DFT results

Within HSE06 on r2SCAN geometries, an O atom (bonded to 1 In and 2 Ga; 3.14 Å from the defect) at interstitial H (charge +1; as a hydroxyl; nearest metals In at 2.6 Å, In at 2.7 Å, Ga at 3.0 Å, Ga at 3.1 Å and Zn at 3.1 Å) in amorphous InGaZnO4 of low density (5.24 g/cm³) (remark: such values missed their lab check; a learned potential made the glass) is found to have a quadrupole coupling C_Q of ¹⁷O of 5.17 MHz.